[rev-vdW-DF2] the reaction P2* → 2 P* on Al-terminated RuAl(100) (remark: this method missed its lab check): reaction barrier measured from the adsorbed reactant = 0.08 eV
[HSE06 hybrid DFT] In on Hf's site near the interface of amorphous HfO2 on amorphous InGaZn4O7, 0.7 Å into the amorphous HfO2 from interface 1, at a site bonded to 5 O (remark: one site in one model; a metastable level; this method missed its lab check; includes rebonding): mass-weighted structural difference between the equilibrium geometries in charge states 0 and -1 = 9.3 amu^½ Å
[HSE06 hybrid DFT] rutile TiO2, H at an interstitial site (H(i)), charge 0, spin 1/2, about C1 symmetry, nucleus: O with 3 Ti at 1.88 to 1.98 Å, 1.98 Å from the atom with the most spin: p contribution to the site's PAW-sphere spin magnetisation = -0.009 electrons
[ωB97M-V/SMD//B3LYP-D4] aqueous oxidation of the Si-Si bond of SiH(OSiH3)2-SiH3 (a cluster model of silicon's native oxide) by peracetic acid, stepwise oxidative pathway, 1 M etchant, 3 added explicit waters (remark: this method missed its lab check; the change with temperature is unreliable): ΔG‡(80 °C, largest rise from reactants or any earlier minimum) = 93.0 kJ mol⁻¹, decadic logarithm of the Eyring–Polanyi rate per bond in s⁻¹ at 80 °C with etchant at 1 mol dm⁻³ = -0.9